Calculated properties

With r2SCAN+rVV10, we obtain for AlNaSiO4 [P2_13] a lowest zone-center optical phonon frequency of -41 cm⁻¹ and a highest Γ-point phonon frequency including LO–TO splitting of 1166 cm⁻¹.

Calculations on V2NaK3O7 [C2/m] with r2SCAN+rVV10 yield a lowest zone-center optical phonon frequency of -64 cm⁻¹ and a highest Γ-point phonon frequency including LO–TO splitting of 965 cm⁻¹.

With r2SCAN+rVV10, we obtain for PbGe2S3 [P2_1/c] a lowest zone-center optical phonon frequency of 32 cm⁻¹ and a highest Γ-point phonon frequency including LO–TO splitting of 331 cm⁻¹.

With r2SCAN+rVV10, we obtain for PbBrCl3 [P2_1/m] a lowest zone-center optical phonon frequency of 24 cm⁻¹ and a highest Γ-point phonon frequency including LO–TO splitting of 332 cm⁻¹.